compound, symmetry, system, method, remark, ΔE_f [eV]
BaRhBiO6, P312, "neutral O interstitial, 27-atom cell, from the pure elements", r2SCAN+D3(BJ), -, 0.6
tetragonal NbPt6Sn, P4/mmm, "V_Pt^{0} (next to 4 Nb and 8 Pt), 32-atom cell, from the pure elements", r2SCAN+D3(BJ)-ATM, -, 1.5
tetragonal Sr2LaMn2O7, I4/mmm, "V_O^{0} (site 2 of 3), 48-atom cell, from the pure elements", DFT-PBEsol, doubtful, 4.8
tetragonal Ru2IrSi3, P4/mmm, "V_Ir^{0}, 24-atom cell, from the pure elements", TPSS, doubtful: it includes the strain energy of another functional's geometry, 0.7
cubic Lu4Rh7Ge6, Im-3m, "Lu_i^{0}, 34-atom cell, from the pure elements", DFT-HSE06, doubtful: it includes the strain energy of another functional's geometry, 4.4
HfPtPdCu, I-4m2, "neutral Pd-on-Pt antisite, 32-atom cell, from the pure elements", DFT-HSE06, doubtful: it includes the strain energy of another functional's geometry, 0.5
Mg3Y3Ag2Zn, P31m, "neutral Zn-on-Ag antisite, 27-atom cell, from the pure elements", AM05, doubtful: it includes the strain energy of another functional's geometry, 0.0
TiSnSe2Te2, P2/m, "neutral Se vacancy, 24-atom cell, from the pure elements", r2SCAN+D3(BJ), -, 1.1
tetragonal Zr2InGa2, P4/mbm, "V_Zr^{0}, 30-atom cell, from the pure elements", DFT-r2SCAN, -, 2.4
trigonal Ni2AuInSb, P3m1, "V_Au^{0}, 45-atom cell, from the pure elements", PET-OMat-S (machine-learned potential), -, 0.7
Sr2MgS3, P-3m1, "neutral S vacancy (next to 3 Mg and 3 Sr), 24-atom cell, from the pure elements", DFT-HSE06, doubtful: it includes the strain energy of another functional's geometry, 4.7
trigonal SrZnBiH, P3m1, "V_H^{0}, 36-atom cell, from the pure elements", DFT-PBEsol, doubtful, 0.7
trigonal Ta3MoC2, P3m1, "C_i^{0}, 24-atom cell, from the pure elements", DFT-PBEsol, -, -0.1
orthorhombic WMo2Ru5, Fmm2, "V_W^{0}, 32-atom cell, from the pure elements", DFT-HSE06, doubtful: it includes the strain energy of another functional's geometry, 3.8
InTeI, C2/m, "neutral In-on-Te antisite, 36-atom cell, from the pure elements", rVV10, -, 1.5
orthorhombic YSc2RhAl3Si2, Amm2, "V_Si^{0}, 36-atom cell, from the pure elements", PET-MAD-S 1.6 (machine-learned potential), -, 2.3
tetragonal TiPt6Ga, P4/mmm, "Ga_Pt^{0} (next to 2 Ga, 8 Pt and 2 Ti), 32-atom cell, from the pure elements", rev-vdW-DF2, doubtful: it includes the strain energy of another functional's geometry, -0.2
monoclinic CaCoF5, C2/c, "V_F^{0} (site 3 of 3), 28-atom cell, from the pure elements", DFT-PBEsol, not the ground state, 2.5
orthorhombic Zr3Ti4As4, Immm, "V_Zr^{0} (11-fold site), 33-atom cell, from the pure elements", DFT-PBEsol, -, 2.9
AlAsSe3, C2/m, "neutral Al-on-As antisite, 30-atom cell, from the pure elements", N12, doubtful: it includes the strain energy of another functional's geometry, -1.1
triclinic Ga4Al4P7As, P1, "Al_Ga^{0} (site 2 of 4), 32-atom cell, from the pure elements", DFT-r2SCAN, -, -0.5
UFe4Al8, C2/m, "neutral Al vacancy (12-fold site), 26-atom cell, from the pure elements", DFT-PBEsol, doubtful, 2.8
Pb7S3Se4, C2/m, "neutral Se-on-S antisite (site 2 of 2), 42-atom cell, from the pure elements", DFT-PBEsol, -, 0.1
ScPd14Au, P4/mmm, "neutral Pd vacancy (site 3 of 5), 32-atom cell, from the pure elements", DFT-HSE06, doubtful: it includes the strain energy of another functional's geometry, 1.5